## ZrHfTi<sub>2</sub>O<sub>8</sub> in P-1
revPBE results
remark: doubtful: it includes the strain energy of another functional's geometry
mixing energy relative to ZrTi<sub>3</sub>O<sub>8</sub> and ZrHf<sub>3</sub>O<sub>8</sub> in the C2/m structure: 6.226 meV atom⁻¹